Simulation summary

crystal & system & method & remark & Cl IAO charge (ground state) [e] \\
\hline
o-Hf$_{0.5}$Zr$_{0.5}$O$_2$(100) on a-SiO$_2$ & added Cl atom (bonded to 1 Hf at 2.50 Å and 1 Zr at 2.50 Å with an angle of 104°; 0.1 Å into the amorphous SiO2 from the interface) at an O vacancy with added Cl (charge +1; 0.1 Å into the amorphous SiO2 from the interface) in a stack & HSE & one small model of the interface; the alloy is an ordered stand-in & -0.26 \\